Calculated properties

urea phase IV (CH4N2O) (at 1 GPa) was studied in vdW-DF3-opt2, where its volume per atom equals 7.6 Å³ per atom.